Computed values

Task: estimate the r2SCAN result for the 10 O atoms (those within 4 Å of the defect) at an O vacancy (charge 0; the missing O was bonded to 1 In, 2 Ga and 1 Zn; nearest metals Ga at 1.7 Å, Zn at 1.8 Å, In at 2.4 Å, Ga at 2.5 Å and Ga at 3.4 Å) in InGaZnO$_{4}$ (amorphous, low density, 5.53 g/cm³) (remark: not checked against measurements; a learned potential made the glass).
Answer: mean O 1s ΔBE (initial state, same atoms, defective minus defect-free) -0.05 eV

Q: What does PBEsol on HSE06 geometries give for the model's 4 O atoms bonded to three Zr and one Hf in the amorphous Hf0.5Zr0.5O2 in a stack of Hf$_{0.5}$Zr$_{0.5}$O$_{2}$ on Si(001) with an interfacial SiO$_{2}$ layer (remark: atoms' shifts narrowly missed their lab check; one small model of the interface; includes this model's interface dipole)?
A: The average initial-state O 1s core-level shift relative to the mean binding energy inside the amorphous SiO$_{2}$ on the top surface of the channel is -0.03 eV, the lowest O 1s binding energy shift in the initial-state approximation with respect to the average line position within the amorphous SiO$_{2}$ on top of the channel is -0.25 eV and the O 1s initial-state CLS, maximum (ref. mean line inside a-SiO$_{2}$ on top channel face) is 0.22 eV.